Fe-Pt-Mn compound Fe4Pt3Mn (space group C2/m, no. 12)
functional: PBEsol
net moment: 1.86 μB per atom

Eu-Cu-Al compound EuCu2Al3 (space group P6/mmm, no. 191)
functional: rMS-RPBEl
net moment: 1.13 μB per atom

Cs2CuMnI5Cl (space group Fmm2, no. 42), 120° spiral spin structure
functional: r²SCAN
net moment: 0.00 μB per atom

Mn-Pd compound MnPd (space group P4/mmm, no. 123), biaxially strained by +1% in the (001) plane
functional: HSE06
remark: not the ground state
net moment: 2.34 μB per atom

Ca3Fe2O5Br2 (space group I4/mmm), -3% biaxial strain in the (001) plane
functional: r2SCAN+D3(BJ)
remark: doubtful: the k-mesh, or the interpolation on it, may be too coarse
net moment: 0.72 μB per atom

Co-Pt-Ni compound Co2PtNi (space group Amm2, no. 38)
functional: LDA
net moment: 1.10 μB per atom

RePtS3Se (space group P3m1, no. 156), with the lattice vectors of TaPtS3Se
functional: LDA
net moment: 0.11 μB per atom

EuFCl (space group P4/nmm, no. 129), +2% strain along the [001] axis, no transverse cell relaxation
functional: r²SCAN
net moment: 2.33 μB per atom

Ba-Mg-La-Mn compound BaMg2LaMn (space group P4/mmm, no. 123)
functional: PBEsol+SOC
net moment: 0.30 μB per atom

GdAuOSe (space group P4/nmm)
functional: PBEsol
net moment: 1.75 μB per atom

Cr2TiW2N5 (space group P3m1), +2% biaxial strain in the (0001) plane
functional: r²SCAN
net moment: 0.27 μB per atom

Ir-Ni compound IrNi6 (space group R-3m, no. 166)
functional: PBEsol
net moment: 0.55 μB per atom

cobalt nickel tin silicide Co6NiSn2Si2 (space group P3m1, no. 156), with the lattice vectors of Co6NiGe2Si2
functional: r²SCAN
net moment: 0.48 μB per atom

Co-Au-In compound CoAu2In2 (space group P-3m1, no. 164)
functional: LDA
net moment: 0.34 μB per atom

barium strontium ruthenium selenide Ba2SrRuSe6 (space group I4/m, no. 87)
functional: HSE06
net moment: 0.00 μB per atom

barium calcium manganese oxide BaCaMnO4 (space group I4mm, no. 107)
functional: r2SCANh
net moment: 0.00 μB per atom

V-Mn-Ga compound V3Mn4Ga (space group Pmmm, no. 47)
functional: r²SCAN
remark: doubtful
net moment: 0.53 μB per atom

CeGaO3 (space group Pm-3m)
functional: HSE06
net moment: 0.20 μB per atom

Co-Ni-Pb compound CoNi2Pb (space group P4/mmm, no. 123)
functional: LDA
net moment: 0.27 μB per atom

manganese cobalt silicide Mn2CoSi (space group F-43m, no. 216)
functional: PBEsol
remark: doubtful: a reported test of magnetic order or of stability may not show what is said of it
net moment: 0.75 μB per atom

Co3Fe2Ni2 (space group Imm2), at 15 GPa
functional: PBEsol
net moment: 1.15 μB per atom

Ba6Re2N6O (space group R-3)
functional: HSE06
net moment: 0.00 μB per atom

Pd-Co-Pt-Ni compound PdCo2Pt5Ni2 (space group P2/m, no. 10)
functional: LDA+SOC
net moment: 0.65 μB per atom

HfMnPd6 (space group P4/mmm)
functional: HSE06
net moment: 0.59 μB per atom